Calculations on SiH4* → SiH3* + H* on Si-terminated PtSi(011) (b < a < c) with 5.7 F nm⁻² preadsorbed (1.58 nm² surface supercell) with harmonic transition-state theory on RPBE//rev-vdW-DF2 (remark: the layer has a lower arrangement that the search missed; the surface itself rearranges; counts from the reactant's rearranged layer; any barrier to entering the layer is left out) yield a log10(sr) at 300 °C, with sr the reactive sticking coefficient without blocking by the layer of -11.8.
With harmonic transition-state theory on r2SCAN+rVV10//rev-vdW-DF2, we obtain for the SiH4* → SiH3* + H* step on a NiSi(111) slab with Ni/Si termination and 1.9 Me-amd per nm² already adsorbed (1.54 nm² cell, Me-amd: N,N'-dimethylacetamidinate) (remark: the same calculation in rev-vdW-DF2 missed its lab check on clean surfaces' barriers; the search may have missed a lower arrangement of the layer) a log10(sr) at 300 °C, with sr the reactive sticking coefficient without blocking by the layer of -2.5.
Calculations on the reaction SiH3CH3* → CH3* + SiH3* on Si-terminated NbSi2(10-12) precovered with 7.8 CH3 per nm² (1.53 nm² cell) with harmonic transition-state theory on r2SCAN+rVV10//rev-vdW-DF2 (remark: the same calculation in rev-vdW-DF2 missed its lab check on clean surfaces' barriers; the barrier may be far too high, as the path may not begin at the reactant's lowest pose; the surface itself rearranges; the layer rearranges into a higher form than its reference, and a lower one may exist; may include a further rebuilding of the surface; only an estimate, as no saddle converged) yield a log10(sr) at 300 °C, with sr the reactive sticking coefficient without blocking by the layer of -14.9.
With harmonic transition-state theory on RPBE//rev-vdW-DF2, we obtain for Rh(acac)3* ⟶ Rh(acac)2* + acac* over Rh(111) at an acac precoverage of 0.6 nm⁻² (1.57 nm² cell, acac: acetylacetonate) (remark: any barrier to entering the layer is left out; an earlier saddle may be higher; may be too fast, as any rise to the separated fragments isn't counted) a log10(sr) at 300 °C, with sr the reactive sticking coefficient without blocking by the layer of -39.1.